Computed values

Within transition-state theory on RPBE//r2SCAN+rVV10, the reaction In (adatom) + Ga (top layer) → In (top layer) + Ga (adatom) (an adatom's exchange into the top layer) on GaN(11-20) surface without adsorbates (1.14 nm² surface cell) (remark: not checked against measurements; its electronic state is in doubt) is found to have a base-10 logarithm of the barrier-crossing rate constant in s⁻¹ at 700 °C of 2.3, a base-10 logarithm of the barrier-crossing rate constant in s⁻¹ at 900 °C of 4.1 and a base-10 logarithm of the barrier-crossing rate constant in s⁻¹ at 1100 °C of 5.4.
Within transition-state theory on ωB97M-V//r2SCAN+rVV10 with a CCSD(T) cluster correction, the reaction H* + H* → H2(g) (recombinative desorption; both atoms leave one Ge atom) with both atoms from the first of two neighbouring top atoms that aren't dimerised (GeH-H and GeH-H) on H-covered Si(001)-2×1, with its top layer of Ge (2.36 nm² surface cell) (remark: r2SCAN+rVV10 missed its lab check on barriers) is found to have a base-10 logarithm of the barrier-crossing rate constant in s⁻¹ at 400 °C of 0.7, a base-10 logarithm of the barrier-crossing rate constant in s⁻¹ at 600 °C of 3.7, a base-10 logarithm of the barrier-crossing rate constant in s⁻¹ at 800 °C of 5.6 and a base-10 logarithm of the barrier-crossing rate constant in s⁻¹ at 1000 °C of 6.9.
The reaction SiCl2(g) + Cl* → SiCl3* (insertion in a surface bond) at a surface Si atom on Cl-covered Si(001)-2×1, with one C atom just under the site (2.36 nm² cell) was studied in transition-state theory on ωB97M-V//r2SCAN+rVV10 with a CCSD(T) cluster correction (remark: not checked against measurements), where its base-10 logarithm of the rate constant (s⁻¹) at 800 °C, with the adsorbed state as the initial state equals 9.1.
The reaction Si2H6(g) + H* → SiH3* + SiH4(g) (exchange with a surface group; the molecule's Si atom gives one of its own H atoms to the leaving group, and takes the surface's) at a surface Si atom that is rebonded to a step on H-terminated Si(001)-(2×1) with rebonded SB steps (4.73 nm² surface cell) was studied in transition-state theory on HSE06-D3(BJ)//r2SCAN+rVV10 (remark: not checked against measurements), where its base-10 logarithm of the rate constant (s⁻¹) at 800 °C, with the adsorbed state as the initial state equals 4.2 and its base-10 logarithm of the rate constant (s⁻¹) at 1000 °C, with the adsorbed state as the initial state equals 5.5.
The etch step (*O)2(*S)SiF + HF(g) + H2O(g) → (*O)2SiF2 + *SH + H2O(g) (HF breaking the Si-S back bond, with H2O as the proton's relay; S in place of one of the site's O neighbours) on α-cristobalite SiO2(101) with 4.9 single silanols per nm² (1.63 nm² cell) was studied in transition-state theory on r2SCAN+rVV10 (remark: this method missed its lab check on barriers; the products lie above the transition state), where its log10 of the forward rate constant (s⁻¹) at 25 °C, starting from the adsorbed reactant equals -1.6, its log10 of the forward rate constant (s⁻¹) at 250 °C, starting from the adsorbed reactant equals 4.2 and its log10 of the forward rate constant (s⁻¹) at 600 °C, starting from the adsorbed reactant equals 7.3.
Within transition-state theory on HSE06-D3(BJ)//r2SCAN+rVV10, the reaction O-H* + SiH3(NSi2H6) → O-SiH3* + disilazane (first ligand exchange) on hydroxylated (-111) surface of monoclinic HfO2, bearing 2.3 terminal and 2.3 bridging OH groups per square nanometre (1.31 nm² surface cell) (remark: r2SCAN+rVV10 missed its lab check on barriers; a more strongly bound state lies off this path; other bonds change too; the products lie above the transition state) is found to have a base-10 logarithm of the rate constant (s⁻¹) at 100 °C, with the adsorbed state as the initial state of 9.9, a base-10 logarithm of the rate constant (s⁻¹) at 200 °C, with the adsorbed state as the initial state of 10.3, a base-10 logarithm of the rate constant (s⁻¹) at 300 °C, with the adsorbed state as the initial state of 10.6 and a base-10 logarithm of the rate constant (s⁻¹) at 400 °C, with the adsorbed state as the initial state of 10.8.
Within transition-state theory on HSE06-D3(BJ)//r2SCAN+rVV10, the reaction OH* → O* + H* (decomposition of an adsorbed fragment; the group's H moves to a surface N atom that is three or more bonds from its site, and its O atom bonds to a surface Ga atom that is two bonds from its site) at two bonded surface atoms (Ga-OH and N-H) on otherwise clean GaN(11-20) (1.14 nm² cell) (remark: r2SCAN+rVV10 missed its lab check on barriers) is found to have a log10 of the rate constant of crossing the barrier in s⁻¹ (from the start of the path, 700 °C) of 5.3, a log10 of the rate constant of crossing the barrier in s⁻¹ (from the start of the path, 900 °C) of 6.5 and a log10 of the rate constant of crossing the barrier in s⁻¹ (from the start of the path, 1100 °C) of 7.4.
The etch step (*N)2(*NH)SnF + HF(g) + H2O(g) → (*N)2SnF2···*NH2 + H2O(g) (HF adding across the Sn-N back bond (to *NH), with H2O as the proton's relay; Sn in place of the reacting Si atom) on β-phase Si3N4 (0001) surface functionalized with NH2 at 6.0 groups/nm² and NH at 6.0 groups/nm² (1.50 nm² surface cell) was studied in transition-state theory on r2SCAN+rVV10 (remark: this method missed its lab check on barriers; a lower path may exist), where its log10 of the forward rate constant (s⁻¹) at 25 °C, starting from the adsorbed reactant equals -0.8, its log10 of the forward rate constant (s⁻¹) at 250 °C, starting from the adsorbed reactant equals 4.5 and its log10 of the forward rate constant (s⁻¹) at 600 °C, starting from the adsorbed reactant equals 7.3.
Within transition-state theory on rev-vdW-DF2//r2SCAN+rVV10, the reaction O-H* + TiCl4 → O-TiCl3* + HCl (first ligand exchange) on OH-terminated amorphous Ta2O5 (4.7 OH/nm²) (1.27 nm² surface cell) (remark: r2SCAN+rVV10 missed its lab check on barriers; a lower path may exist; one patch of a glass that a learned potential made) is found to have a base-10 logarithm of the rate constant (s⁻¹) at 100 °C, with the adsorbed state as the initial state of 6.7, a base-10 logarithm of the rate constant (s⁻¹) at 200 °C, with the adsorbed state as the initial state of 8.1, a base-10 logarithm of the rate constant (s⁻¹) at 300 °C, with the adsorbed state as the initial state of 9.0 and a base-10 logarithm of the rate constant (s⁻¹) at 400 °C, with the adsorbed state as the initial state of 9.6.
The reaction PH2C(CH3)3(g) → PHC(CH3)3* + H* (dissociative adsorption) at the two atoms of one dimer (bare Ge and bare Ge) on Ge(001)-(2×1):H surface, apart from the reacting sites (2.56 nm² surface cell) was studied in transition-state theory on HSE06-D3(BJ)//r2SCAN+rVV10 with a ωB97M-V cluster correction (remark: r2SCAN+rVV10 missed its lab check on barriers), where its base-10 logarithm of the rate constant (s⁻¹) at 300 °C, with the adsorbed state as the initial state equals 3.2, its base-10 logarithm of the rate constant (s⁻¹) at 400 °C, with the adsorbed state as the initial state equals 4.6 and its base-10 logarithm of the rate constant (s⁻¹) at 500 °C, with the adsorbed state as the initial state equals 5.7.
Within transition-state theory on RPBE//r2SCAN+rVV10, the etch step *AlBr2 + *Br → AlBr3(g) (the Al is an adatom, and takes Br from the terrace) on RuAl(110) with 4.0 bromine atoms per square nanometre on the terrace (1.00 nm² surface cell) (remark: not checked against measurements; its electronic state is in doubt; r2SCAN+rVV10's magnetism here may be an artefact; the products lie above the transition state) is found to have a log10 of the first-order rate constant k (s⁻¹) for crossing the barrier at 25 °C of 9.0, a log10 of the first-order rate constant k (s⁻¹) for crossing the barrier at 250 °C of 10.4 and a log10 of the first-order rate constant k (s⁻¹) for crossing the barrier at 600 °C of 11.2.
Within transition-state theory on ωB97M-V//r2SCAN+rVV10, the reaction H* + H* → H2(g) (recombinative desorption) at two bonded surface atoms (Ga-H and P-H) on otherwise bare In0.5Ga0.5P(110) (1.36 nm² surface cell) (remark: r2SCAN+rVV10 missed its lab check on barriers; a higher saddle may lie on the way; one random arrangement of the alloy) is found to have a base-10 logarithm of the barrier-crossing rate constant in s⁻¹ at 400 °C of -0.3, a base-10 logarithm of the barrier-crossing rate constant in s⁻¹ at 550 °C of 2.2 and a base-10 logarithm of the barrier-crossing rate constant in s⁻¹ at 700 °C of 3.9.
Within transition-state theory on rev-vdW-DF2//r2SCAN+rVV10, the reaction Ru(dmbd)(CO)3 → Ru(dmbd)(CO)2* + CO* (dissociative adsorption; dmbd = 2,3-dimethylbutadiene) on clean Al(111) (1.10 nm² surface cell) (remark: r2SCAN+rVV10 missed its lab check on barriers; a higher saddle may lie on the way) is found to have a base-10 logarithm of the rate constant (s⁻¹) at 100 °C, with the adsorbed state as the initial state of 6.6, a base-10 logarithm of the rate constant (s⁻¹) at 200 °C, with the adsorbed state as the initial state of 8.0, a base-10 logarithm of the rate constant (s⁻¹) at 300 °C, with the adsorbed state as the initial state of 8.9 and a base-10 logarithm of the rate constant (s⁻¹) at 400 °C, with the adsorbed state as the initial state of 9.5.
The reaction H* + H* → H2(g) (recombinative desorption) at two bonded surface atoms (Al-H and N-H) on otherwise bare GaN(10-10) (1.32 nm² surface cell) was studied in transition-state theory on RPBE//r2SCAN+rVV10 (remark: r2SCAN+rVV10 missed its lab check on barriers), where its base-10 logarithm of the barrier-crossing rate constant in s⁻¹ at 700 °C equals 4.1, its base-10 logarithm of the barrier-crossing rate constant in s⁻¹ at 900 °C equals 5.7 and its base-10 logarithm of the barrier-crossing rate constant in s⁻¹ at 1100 °C equals 6.8.
Within transition-state theory on RPBE//r2SCAN+rVV10, the etch step *IrO + *O → IrO2(g) (the Ir is an adatom, and takes O from the terrace) on (111) surface of iridium carrying 3.9 O per nm² on the terrace (1.02 nm² surface cell) (remark: not checked against measurements; a higher saddle may lie on the way; the products lie above the transition state) is found to have a log10 of the first-order rate constant k (s⁻¹) for crossing the barrier at 25 °C of 0.9, a log10 of the first-order rate constant k (s⁻¹) for crossing the barrier at 250 °C of 6.1 and a log10 of the first-order rate constant k (s⁻¹) for crossing the barrier at 600 °C of 8.9.
The reaction O-H* + SiMe3(NMe2) → O-SiMe3* + HNMe2 (first ligand exchange) on hydroxylated α-Al2O3(0001), with 5.1 terminal OH and 5.1 bridging OH per nm² (1.37 nm² cell) was studied in transition-state theory on HSE06-D3(BJ)//r2SCAN+rVV10 (remark: r2SCAN+rVV10 missed its lab check on barriers), where its base-10 logarithm of the rate constant (s⁻¹) at 100 °C, with the adsorbed state as the initial state equals 2.4, its base-10 logarithm of the rate constant (s⁻¹) at 200 °C, with the adsorbed state as the initial state equals 4.5, its base-10 logarithm of the rate constant (s⁻¹) at 300 °C, with the adsorbed state as the initial state equals 5.9 and its base-10 logarithm of the rate constant (s⁻¹) at 400 °C, with the adsorbed state as the initial state equals 6.9.
Within transition-state theory on r2SCAN+rVV10, the reaction H* + H* → H2(g) (recombinative desorption) at the two atoms of one dimer (Si-H and Si-H) on Si(001)-(2×1), otherwise clean, 1 subsurface Sn atom under the site (2.36 nm² surface cell) (remark: this method missed its lab check on barriers) is found to have a base-10 logarithm of the barrier-crossing rate constant in s⁻¹ at 400 °C of -4.6, a base-10 logarithm of the barrier-crossing rate constant in s⁻¹ at 600 °C of -0.4, a base-10 logarithm of the barrier-crossing rate constant in s⁻¹ at 800 °C of 2.2 and a base-10 logarithm of the barrier-crossing rate constant in s⁻¹ at 1000 °C of 4.0.
Within transition-state theory on RPBE//r2SCAN+rVV10, the etch step *ReF + *F → ReF2(g) (the Re is an adatom, and takes F from the terrace) on (0001) surface of rhenium carrying 1.0 F per nm² on the terrace (1.05 nm² surface cell) (remark: not checked against measurements; a higher saddle may lie on the way; the products lie above the transition state) is found to have a log10 of the first-order rate constant k (s⁻¹) for crossing the barrier at 25 °C of 4.4, a log10 of the first-order rate constant k (s⁻¹) for crossing the barrier at 250 °C of 8.1 and a log10 of the first-order rate constant k (s⁻¹) for crossing the barrier at 600 °C of 10.0.
The reaction H* + H* → H2(g) (recombinative desorption) at neighbouring atoms of two dimers in one row (Ge-H and Ge-H) on H-terminated Si0.75Ge0.25(001)-(2×1), pseudomorphically strained to Si (−1.0%) (2.36 nm² surface cell) was studied in transition-state theory on RPBE//r2SCAN+rVV10 (remark: r2SCAN+rVV10 missed its lab check on barriers; one random arrangement of the alloy), where its base-10 logarithm of the barrier-crossing rate constant in s⁻¹ at 400 °C equals 4.1, its base-10 logarithm of the barrier-crossing rate constant in s⁻¹ at 600 °C equals 6.5, its base-10 logarithm of the barrier-crossing rate constant in s⁻¹ at 800 °C equals 8.1 and its base-10 logarithm of the barrier-crossing rate constant in s⁻¹ at 1000 °C equals 9.1.
Within transition-state theory on rev-vdW-DF2//r2SCAN+rVV10, the reaction N2H4 → NH2* + NH2* (dissociative adsorption) on clean Ru(0001) (1.01 nm² surface cell) (remark: r2SCAN+rVV10 missed its lab check on barriers) is found to have a base-10 logarithm of the rate constant (s⁻¹) at 100 °C, with the adsorbed state as the initial state of 9.8, a base-10 logarithm of the rate constant (s⁻¹) at 200 °C, with the adsorbed state as the initial state of 10.5, a base-10 logarithm of the rate constant (s⁻¹) at 300 °C, with the adsorbed state as the initial state of 10.9 and a base-10 logarithm of the rate constant (s⁻¹) at 400 °C, with the adsorbed state as the initial state of 11.2.